Calculated properties

Crystal  Space group  System  Theory  Result
K2NaCl3  P-3m1  P3m1 order with 17% unlike pairs  PBE+D3  calculated energy gap 4.91 eV
Li₂TaPO₆  R3, #146  -  TPSS  effective mass of electrons 1.26 m_e